Calculated properties

Within the study of doping limits (r²SCAN+rVV10, against HSE06's band edges), YTlCs₂I₆ [P2₁/c, no. 14] is found to have a CBM energy minus n-type Fermi-level pinning energy of 1.31 eV. the In₁₆PbSe₇S₁₆ (111) surface [Cm, no. 8] was studied in r²SCAN (remark: perhaps lowered by a distortion), where its γ_surf equals 0.34 J/m^2. AgLuS₂ [P3m1, no. 156] was studied in HSE, where its average volume per atom equals 22.8 Å^3/atom. Within HSE, Cs2K2Mg3F10 [I4/mmm] is found to have a calculated E_g^dir of 8.94 eV. Within r²SCAN+rVV10, Te₂₄O₄₉ [P1, no. 1] is found to have an E_ST (hole) of 1.13 eV and an energy of the self-trapped hole level above the valence band maximum of 2.35 eV. Within r²SCAN, Ca2Pd7Al [P4/mmm] is found to have a modulus of rigidity of 41 GPa and a modulus of elasticity of 111 GPa. The (100) surface of TaNiB2 [Pnma] (no spin) was studied in r²SCAN, where its workfunction equals 4.33 eV. Ca2NiAu [Amm2] was studied in r²SCAN, where its average volume per atom equals 23.5 Å^3/atom.